DFT results

Ge2PbS3 [P-3m1] by PET-OMAD-S (machine-learned potential) -> Hill shear modulus 35.30 GPa, Hill-averaged Young's modulus 89.48 GPa, stiffness matrix element C11 106.3 GPa, stiffness matrix element C12 29.53 GPa, stiffness matrix element C13 52.43 GPa, stiffness matrix element C33 96.82 GPa
CsNa2As [R3m] by MACE-MPA-0 (machine-learned potential) -> Hill shear modulus 7.52 GPa, Hill-averaged Young's modulus 18.57 GPa, total-energy difference E − E_Pmmn 22.56 meV/atom, VRH Poisson's ratio 0.235
sodium lithium copper fluoride NaLiCuF6 [P-31c] by SevenNet-0 (machine-learned potential) -> Hill shear modulus 13.66 GPa, Hill-averaged Young's modulus 35.80 GPa, highest Γ-point phonon frequency of the simulation cell 461.3 1/cm, ΔE vs. P312 order -3.128 meV/atom, VRH Poisson's ratio 0.310, speed of sound (longitudinal, polycrystalline) 3.995 km/s
ordered MgYRh2Sn0.5Si1.5 [C2/m], 46% unlike-species pairs, P-1 ordering by MACE-MPA-0 (machine-learned potential) -> Hill shear modulus 53.94 GPa, Hill-averaged Young's modulus 137.7 GPa, highest Γ-point phonon frequency of the simulation cell 357.5 1/cm, ΔE vs. Cm order -6.552 meV/atom, VRH Poisson's ratio 0.276, speed of sound (longitudinal, polycrystalline) 5.162 km/s